First-principles data

## diamond cubic Si (Fd-3m), N on Si's site next to Sb on Si's site, charge 0, C3v symmetry, local vibrational mode: the only one, 2-fold degenerate
r²SCAN results
harmonic frequency: 676 cm⁻¹
harmonic frequency calculated in the 64-atom host supercell with one k-point: 681 cm⁻¹
harmonic wavenumber after ¹⁴N → ¹⁵N isotopic substitution at the defect N atom: 658 cm⁻¹